Calculations on the elementary step CHCO* → CHC* + O* on O-covered Rh(111) with 6.0 preadsorbed O atoms per nm² (cell cross-section 1.01 nm^2) with harmonic transition-state theory on rev-vdW-DF2 (remark: this method missed its lab check on clean surfaces' barriers; the barrier may be too high, as the path starts above the reactants' lowest state; the layer rearranges into a higher form than its reference, and a lower one may exist) yield a log₁₀ of the forward rate constant kf (s⁻¹) at 200 °C of -13.9, a log₁₀ of the forward rate constant kf (s⁻¹) at 300 °C of -9.3, a log₁₀ of the forward rate constant kf (s⁻¹) at 400 °C of -6.0 and a common logarithm of the rate constant of the back reaction in s⁻¹ per site, at 300 °C and unit coverages of 0.0.

Calculations on a Zn atom (bonded to 4 O; to 5 O without the defect; 3.35 Å from the defect) at interstitial H (charge -1; as a hydroxyl; nearest metals Ga at 2.2 Å, Zn at 2.4 Å, In at 2.7 Å, Ga at 2.8 Å and Zn at 2.9 Å) in underdense amorphous InGaZnO4 of density 5.53 g/cm³ with DFT (r2SCAN) (remark: such values missed their lab check; a learned potential made the glass; metals trap two of the electrons, and in HSE06 such forms are almost never as stable as charge +1; includes a lasting rearrangement of the glass) yield a C_Q(⁶⁷Zn) of 12.6 MHz and a η (EFG) of 0.38.

Calculations on cubic C (carbon) (Fd-3m, No. 227) (relaxed (111)[11-2] shear, constant hydrostatic P = 8 GPa, stress and strain measured from the pressurized state) with RPBE yield a τ_true(γ = 1.4%) of 6.86 GPa, a τ_true(γ = 3.5%) of 16.8 GPa, a τ_true(γ = 7%) of 32.4 GPa, a τ_true(γ = 10.5%) of 46.6 GPa, a τ_true(γ = 14%) of 59.2 GPa and a τ_true(γ = 17.5%) of 70.2 GPa.

Calculations on the gas-phase reaction HfCl(NH2)3 → HfCl(NH2)2 + NH2 with ωB97M(2)//PBE0-D3(BJ) (remark: not checked against measurements) yield an enthalpy of bond dissociation at 298 K of 447.8 kJ/mol.